Calculated properties

* InLiCs2F6 in P-3m1: HSE06 hybrid DFT (remark: doubtful: it includes the strain energy of another functional's geometry) formation energy -2.84 eV/atom